DFT results

## antiperovskite Co3MgC
r2SCAN results
remark: doubtful: the cells may be in different spin or electronic states, so their differences needn't come from the stated change
V/N: 10.6 Å³ per atom

## AuSbSn (space group F-43m)
LDA results
νH: 0.435
polycrystalline longitudinal sound velocity: 3.218 km s⁻¹
transverse acoustic velocity vT in polycrystalline form: 1.090 km s⁻¹
θD^el: 126.7 K

## monoclinic CuHg2InTe4 (space group Cm, #8), ε_biax = +2.4% in the (010) plane
PBEsol results
strain energy: 8.406 meV atom⁻¹
average of the two in-plane principal stresses (tension taken as positive): 1.751 GPa

## orthorhombic Zn2AlNO2 (space group Cmc21, #36)
PBE0 results
calculated band-gap energy: 3.97 eV